intermetallic Fe₂Pt in C2/m, monoclinic was studied in r²SCAN, where its first-neighbor distance r(Fe–Pt) equals 2.62 Å.

Within r2SCAN+rVV10, O₅Pr₉Sb₅ in P4/n, tetragonal is found to have a first-neighbor distance r(Pr–O) of 2.30 Å and a first-neighbor distance r(Pr–Sb) of 3.24 Å.

Within r²SCAN, CmP₅ in P2₁/m, monoclinic is found to have a smallest phosphorus–phosphorus separation d_min of 2.16 Å and a shortest Cm–P bond length of 2.99 Å.

Within r2SCAN+U, barium praseodymium uranium oxide (Ba₂PrUO₆) in I4/m, tetragonal is found to have a first-neighbor distance r(U–O) of 2.15 Å, a first-neighbor distance r(Pr–O) of 2.36 Å and a first-neighbor distance r(Ba–O) of 2.78 Å.

Na4Ho3TmSe8 in R-3m was studied in r2SCAN+rVV10, where its first-neighbor distance r(Tm–Se) equals 2.83 Å, its first-neighbor distance r(Ho–Se) equals 2.84 Å and its first-neighbor distance r(Na–Se) equals 2.99 Å.

Within r²SCAN, ytterbium copper germanide (Yb₃Cu₄Ge₄) in Immm, orthorhombic is found to have a first-neighbor distance r(Cu–Ge) of 2.47 Å and a first-neighbor distance r(Yb–Ge) of 2.94 Å.

Within r²SCAN, intermetallic FeNi₁₂In₃ in P4/mmm, tetragonal is found to have a first-neighbor distance r(Fe–Ni) of 2.46 Å, a smallest nickel–nickel separation d_min of 2.46 Å and a first-neighbor distance r(Ni–In) of 2.59 Å.

Within r2SCAN+rVV10, KAuBrCl2 in C2/m is found to have a first-neighbor distance r(Au–Cl) of 2.32 Å, a first-neighbor distance r(Au–Br) of 2.42 Å and a first-neighbor distance r(K–Br) of 3.28 Å.

Within r²SCAN, potassium zinc uranium nitride (K₄ZnU₃N₈) in R3̄m, rhombohedral is found to have a first-neighbor distance r(U–N) of 2.17 Å, a first-neighbor distance r(Zn–N) of 2.39 Å and a first-neighbor distance r(K–N) of 2.80 Å.

Within r²SCAN, intermetallic La₂Mg₃Zn₂ in C2/m, monoclinic is found to have a smallest zinc–zinc separation d_min of 2.46 Å, a first-neighbor distance r(Mg–Zn) of 2.71 Å and a first-neighbor distance r(La–Zn) of 3.01 Å.

Within r2SCAN+rVV10, Y8AuGe3Te4 in R-3m is found to have a first-neighbor distance r(Y–Ge) of 2.89 Å, a first-neighbor distance r(Y–Au) of 2.95 Å and a first-neighbor distance r(Y–Te) of 3.09 Å.

Within r²SCAN, Sr3MgRh3 in Cmcm is found to have a smallest rhodium–rhodium separation d_min of 2.61 Å, a first-neighbor distance r(Mg–Rh) of 2.66 Å and a first-neighbor distance r(Sr–Rh) of 3.04 Å.

intermetallic BaSr in Fd3̄m, cubic was studied in r²SCAN, where its smallest barium–barium separation d_min equals 4.27 Å and its smallest strontium–strontium separation d_min equals 4.27 Å.

O₁₂Rb₂RuTe₃ in R3̄m, rhombohedral was studied in r²SCAN, where its first-neighbor distance r(Te–O) equals 1.89 Å, its first-neighbor distance r(Ru–O) equals 1.97 Å and its first-neighbor distance r(Rb–O) equals 3.01 Å.

Within r²SCAN, Ca2Fe2Si2N in C2/m is found to have a first-neighbor distance r(Fe–N) of 1.80 Å, a first-neighbor distance r(Fe–Si) of 2.36 Å and a first-neighbor distance r(Ca–N) of 2.55 Å.

Within r2SCAN+U, RbSrCeCl6 in P-31c is found to have a first-neighbor distance r(Ce–Cl) of 2.78 Å, a first-neighbor distance r(Sr–Cl) of 2.90 Å and a first-neighbor distance r(Rb–Cl) of 3.32 Å.

Within r²SCAN, intermetallic LaScNi₄ in F4̄3m, cubic is found to have a smallest nickel–nickel separation d_min of 2.48 Å, a first-neighbor distance r(La–Ni) of 2.94 Å and a first-neighbor distance r(Sc–Ni) of 2.94 Å.

strontium europium titanium oxide (SrEuTiO₄) in I4mm, tetragonal was studied in r²SCAN, where its first-neighbor distance r(Ti–O) equals 1.94 Å, its first-neighbor distance r(Sr–O) equals 2.42 Å and its first-neighbor distance r(Eu–O) equals 2.43 Å.

Within r²SCAN, rubidium magnesium mercury fluoride (Rb₃MgHg₂F₉) in P3̄m1, trigonal is found to have a first-neighbor distance r(Mg–F) of 1.99 Å, a first-neighbor distance r(Hg–F) of 2.28 Å and a first-neighbor distance r(Rb–F) of 3.05 Å.

Within r²SCAN, intermetallic ZrCo₃ in R3̄m, rhombohedral is found to have a smallest cobalt–cobalt separation d_min of 2.38 Å and a first-neighbor distance r(Zr–Co) of 2.77 Å.

Within r²SCAN, scandium tantalum carbide (ScTa₄C₅) in R3̄m, rhombohedral is found to have a first-neighbor distance r(Ta–C) of 2.19 Å and a first-neighbor distance r(Sc–C) of 2.32 Å.

intermetallic Ag₆ZnAl₅ in C2/m, monoclinic was studied in r²SCAN, where its first-neighbor distance r(Ag–Al) equals 2.78 Å and its first-neighbor distance r(Ag–Zn) equals 2.79 Å.

GaPTeSe3 in P1 was studied in r2SCAN+rVV10, where its first-neighbor distance r(P–Se) equals 2.22 Å, its first-neighbor distance r(Ga–Se) equals 2.42 Å and its first-neighbor distance r(P–Te) equals 2.46 Å.

LaO₁₃Pb₄Sb₃ in R3m, rhombohedral was studied in r²SCAN, where its first-neighbor distance r(Sb–O) equals 1.94 Å, its first-neighbor distance r(Pb–O) equals 2.27 Å and its first-neighbor distance r(La–O) equals 2.38 Å.